First-principles data

Crystal  Symmetry  Method  Remark  Magnetization M [Bohr magnetons per atom]
orthorhombic Ni4Nb2O9  Pbcn, orthorhombic  r2SCAN+U  -  0.0
KNa2GdI6  R3, rhombohedral  r2SCAN+rVV10  the magnetic order is undecided  0.7
MgMnTi(PO4)3  Cc, monoclinic  r2SCAN+U  -  0.2
rhombohedral Bi2Te3  R-3m  r2SCANh  -  0.0
Li2ZnGeTeS3  P1, triclinic  r2SCAN+rVV10  -  0.0
zincblende InSb  F-43m, cubic  r2SCANh  -  0.0
ordered In0.25Ga0.75N  Cm, monoclinic  r2SCAN  -  0.0
ilmenite CdTiO3  R-3  r2SCAN  -  0.0